DFT results

Mo4N3 (space group Imm2), O substituting for N (site 2 of 2), 11.1% O
functional: DFT-r2SCAN
density of states within about 0.4 eV of the Fermi level: 0.406 states/eV per atom

Co2WSi2 (space group I4/mmm)
functional: DFT-PBEsol
density of states within about 0.4 eV of the Fermi level: 0.725 states/eV per atom

CaScS2 (space group R-3m), substitutional Cd impurity at the Ca site, 1 in 7
functional: rev-vdW-DF2
density of states within about 0.4 eV of the Fermi level: 0.454 states/eV per atom

Ti3Se (space group P1), substitutional Te impurity at the Se site, 1 in 8
functional: r2SCAN+D3(BJ)-ATM
density of states within about 0.4 eV of the Fermi level: 0.771 states/eV per atom

Sc5Ga2Sn (space group Fmmm), neutral Sc-on-Ga antisite, 32-atom cell
functional: r2SCAN+SOC
density of states within about 0.4 eV of the Fermi level: 1.013 states/eV per atom

Hf8Ga2C3N3 (space group P-3m1), neutral H in an interstitial position, 48-atom cell
functional: DFT-PBEsol
density of states within about 0.4 eV of the Fermi level: 0.232 states/eV per atom

MnSe (space group R-3m), Sb substituting for Se (site 1 of 2), 1 in 12
functional: DFT-PBEsol
remark: not the ground state
density of states within about 0.4 eV of the Fermi level: 0.714 states/eV per atom
spin polarisation near the Fermi level: -16.84 %
net spin moment of the cell: 48.08 μB
largest spin moment on one atom: 3.878 μB

Sn2Si4C3Ge3 (space group P1)
functional: optB88-vdW
density of states within about 0.4 eV of the Fermi level: 0.194 states/eV per atom

Ti2AlC MAX phase (space group P63/mmc), substitutional Y impurity at the Ti site, 1 in 16
functional: DFT-PBEsol
density of states within about 0.4 eV of the Fermi level: 0.457 states/eV per atom

Co2Pt (space group Pnma), neutral Pt-site vacancy, 24-atom cell
functional: r2SCAN+rVV10
density of states within about 0.4 eV of the Fermi level: 0.815 states/eV per atom
spin polarisation near the Fermi level: -68.99 %
net spin moment of the cell: 34.1 μB
largest spin moment on one atom: 2.162 μB

NbSn5 (space group Pmma), neutral Nb-on-Sn antisite defect (10-fold site), 24-atom cell
functional: DFT-PBEsol
density of states within about 0.4 eV of the Fermi level: 0.514 states/eV per atom

V5Mo (space group Cmmm)
functional: SCAN+rVV10
density of states within about 0.4 eV of the Fermi level: 1.340 states/eV per atom